AlN, gallium substituting for aluminum adjacent to calcium substituting for aluminum, charge 0, spin 1/2, about C1 symmetry, nucleus: Al with 4 N at 1.86 to 1.90 Å, 1.9 Å from the atom with the most spin | HSE06 hybrid DFT | quadrupole coupling eQVzz/h of ²⁷Al 6.26 MHz | field-gradient asymmetry η 0.67 | net spin on the atom (in its Voronoi cell) -0.004 electrons | net s spin on the atom (in its PAW sphere) -0.003 electrons | net p spin on the atom (in its PAW sphere) -0.006 electrons | net d spin on the atom (in its PAW sphere) 0.003 electrons
α-Al2O3, niobium substituting for aluminum, charge -1, spin 3/2, about C3 symmetry, nucleus: Al with 6 O at 1.81 to 1.98 Å, 3.55 Å from the atom with the most spin, mean of 3 alike | DD-PBE0 on HSE06 geometries | quadrupole coupling eQVzz/h of ²⁷Al -4.56 MHz | net spin on the atom (in its Voronoi cell) 0.004 electrons